rock salt tantalum carbide (space group Fm3̄m, no. 225) ((110) biaxial strain, ε = +1.5%) was studied in DFT (PBEsol) (remark: doubtful), where its energy relative to the unstrained cell equals 9.611 meV/atom.

ZnHfF₆ (space group Fm3̄m, no. 225) ((110) biaxial strain, ε = -1.2%) was studied in DFT (PBE), where its energy relative to the unstrained cell equals 1.881 meV/atom and its mean in-plane stress, positive in tension equals -1.504 GPa.

ordered Cs₀.₅Na₀.₅F (space group R3̄m, no. 166) ((0001) biaxial strain, ε = +1.5%) was studied in PET-OMAD-S+D3(BJ) (machine-learned potential), where its energy relative to the unstrained cell equals 1.542 meV/atom and its mean in-plane stress, positive in tension equals 0.868 GPa.

ordered Hf₀.₂₅Ti₀.₇₅O₂ (space group C2/m, no. 12) ((100) biaxial strain, ε = +2%) was studied in PET-OMAD-S (machine-learned potential), where its energy relative to the unstrained cell equals 8.523 meV/atom and its mean in-plane stress, positive in tension equals 6.378 GPa.

SnGeSi₄ (space group Imm2, no. 44) ((001) biaxial strain, ε = -0.75%) was studied in GFN1-xTB (tight binding), where its energy relative to the unstrained cell equals 0.893 meV/atom and its mean in-plane stress, positive in tension equals -0.804 GPa.

Within PET-OMat-S (machine-learned potential), a sheet of WTiSe₃Te (isotropic in-plane strain of -1.5%) is found to have an energy relative to the unstrained cell of 4.729 meV/atom and a mean in-plane stress, positive in tension of -1.490 N/m.

zinc blende cadmium sulphide (space group F4̄3m, no. 216) (uniaxial strain ε = +1% along [111]) was studied in Stillinger-Weber (force field), where its energy relative to the unstrained cell equals 0.857 meV/atom and its uniaxial stress, positive in tension equals 1.105 GPa.

Na₆Cl₅Br (space group Cmmm, no. 65) ((010) biaxial strain, ε = -0.5%) was studied in SevenNet-l3i5 (machine-learned potential), where its energy relative to the unstrained cell equals 0.184 meV/atom and its mean in-plane stress, positive in tension equals -0.251 GPa.

TiTaMo₂ (space group Imm2, no. 44) ((100) biaxial strain, ε = +3%) was studied in EAM (force field), where its energy relative to the unstrained cell equals 24.65 meV/atom and its mean in-plane stress, positive in tension equals 7.729 GPa.

Sr₂AlTaO₆ (strontium aluminum tantalate) (space group P4/mmm, no. 123) ((001) biaxial strain, ε = +1%) was studied in SevenNet-l3i5 (machine-learned potential), where its energy relative to the unstrained cell equals 2.644 meV/atom and its mean in-plane stress, positive in tension equals 3.379 GPa.

Within MACE-MPA-0 (machine-learned potential), AlN (aluminum nitride) (space group F4̄3m, no. 216) (uniaxial strain ε = +1.6% along [111]) is found to have an energy relative to the unstrained cell of 3.256 meV/atom and a uniaxial stress, positive in tension of 6.087 GPa.

Within Tersoff (force field), α-quartz silica ((0001) biaxial strain, ε = +1.2%) is found to have an energy relative to the unstrained cell of 1.234 meV/atom and a mean in-plane stress, positive in tension of 1.214 GPa.

Within GFN1-xTB (tight binding), ordered Sn₀.₂₅Si₀.₇₅ (space group Fmm2, no. 42) ([100]–[001] shear strain: +5.4%) is found to have an energy relative to the unstrained cell of 5.808 meV/atom and a shear stress of 1.357 GPa.

Within PET-OMat-S+D3(BJ) (machine-learned potential), VCoSi (space group F4̄3m, no. 216) ([001] axis strained by +3%, remaining dimensions unchanged) is found to have an energy relative to the unstrained cell of 10.98 meV/atom and a uniaxial stress, positive in tension of 9.028 GPa.

Within DFT (LDA), PbCdSn2S4 (space group C2/m) (-1.5% biaxial strain in the (100) plane) is found to have an energy relative to the unstrained cell of 2.815 meV/atom and a mean in-plane stress, positive in tension of -1.335 GPa.

In₂AlSbAs₂ (space group P3m1, no. 156) (+1.6% biaxial strain parallel to (0001), zero out-of-plane strain) was studied in PET-OMat-S+D3(BJ) (machine-learned potential), where its energy relative to the unstrained cell equals 5.232 meV/atom and its mean in-plane stress, positive in tension equals 1.770 GPa.

A sheet of HfTiS4 (+3% biaxial strain in its plane) was studied in PET-OMat-S (machine-learned potential), where its energy relative to the unstrained cell equals 17.88 meV/atom and its mean in-plane stress, positive in tension equals 2.470 N/m.

LiAgClBr (space group P4/mmm, no. 123) ((100) biaxial strain, ε = +2.4%) was studied in MACE-MPA-0 (machine-learned potential), where its energy relative to the unstrained cell equals 3.516 meV/atom and its mean in-plane stress, positive in tension equals 1.052 GPa.

Within MACE-MPA-0+D3(BJ) (machine-learned potential), Mn2SeTe (space group C222) (-2% uniaxial strain along [001]) (remark: doubtful) is found to have an energy relative to the unstrained cell of 0.958 meV/atom and a uniaxial stress, positive in tension of -0.541 GPa.

Within DFT (PBEsol), RuCo₂NiSi₈ (space group Pmmm, no. 47) ((001) biaxial strain, ε = +0.75%) (remark: doubtful) is found to have an energy relative to the unstrained cell of 1.114 meV/atom.

Within DFT (PBE), Cr3Si-type trimolybdenum silicide (-3% biaxial strain parallel to (110), zero out-of-plane strain) is found to have an energy relative to the unstrained cell of 52.64 meV/atom and a mean in-plane stress, positive in tension of -20.30 GPa.

Ru₉Pt (space group P6̄m2, no. 187) ((101̄0) biaxial strain, ε = -1.5%) was studied in DFT (r2SCAN) (remark: doubtful), where its energy relative to the unstrained cell equals 13.00 meV/atom.

rock salt magnesium sulfide (space group Fm3̄m, no. 225) (uniaxial strain ε = -0.5% along [001]) was studied in RPBE, where its energy relative to the unstrained cell equals 0.202 meV/atom and its uniaxial stress, positive in tension equals -0.574 GPa.

Within DFT (PBEsol), Nb₂WMo₂ (space group R3̄m, no. 166) ((0001) biaxial strain, ε = -3%) (remark: doubtful) is found to have an energy relative to the unstrained cell of 31.55 meV/atom.

Within non-SCC DFTB (tight binding), 3C-silicon carbide (space group F4̄3m, no. 216) (uniaxial strain ε = +3.6% along [110]) is found to have an energy relative to the unstrained cell of 16.17 meV/atom and a uniaxial stress, positive in tension of 12.51 GPa.

Within PET-OMat-S (machine-learned potential), PtNiTe2 (space group P-3m1) (-0.75% uniaxial strain along [1-100]) is found to have an energy relative to the unstrained cell of 0.232 meV/atom and a uniaxial stress, positive in tension of -0.524 GPa.

Within PW91, K₂SnCl₆ (potassium hexachlorostannate) (space group Fm3̄m, no. 225) (uniaxial strain ε = +2.4% along [110]) is found to have an energy relative to the unstrained cell of 0.534 meV/atom and a uniaxial stress, positive in tension of 0.301 GPa.

Within DFT (PBEsol), a sheet of Hg3AsSe4I (+0.5% biaxial strain in its plane) is found to have an energy relative to the unstrained cell of 0.220 meV/atom and a mean in-plane stress, positive in tension of 0.145 N/m.

Within MACE-MPA-0 (machine-learned potential), SnMoO₄ (space group Cmmm, no. 65) ((001) biaxial strain, ε = +0.5%) is found to have an energy relative to the unstrained cell of 0.435 meV/atom and a mean in-plane stress, positive in tension of 1.109 GPa.

Within DFT (PBE), ordered Ge₀.₅Si₀.₅O₂ (space group Cmmm, no. 65) (+1.5% biaxial strain parallel to (001), zero out-of-plane strain) is found to have an energy relative to the unstrained cell of 5.473 meV/atom and a mean in-plane stress, positive in tension of 6.601 GPa.

In2Ga2AlSb5 (space group Imm2) (-3% biaxial strain in the (001) plane) was studied in SevenNet-l3i5 (machine-learned potential), where its energy relative to the unstrained cell equals 9.322 meV/atom and its mean in-plane stress, positive in tension equals -1.552 GPa.

Within PET-MAD-S 1.6 (machine-learned potential), AlTaO₄ (aluminum tantalate) (space group I4̄m2, no. 119) ((001) biaxial strain, ε = -2%) is found to have an energy relative to the unstrained cell of 11.33 meV/atom and a mean in-plane stress, positive in tension of -7.983 GPa.